Calculated properties

Q: What does DFT-HSE06 give for Pt₂Pd₂Sn (space group C2/m, #12)?
A: The DOS within ~0.2 eV of E_F is 0.401 states/eV per atom.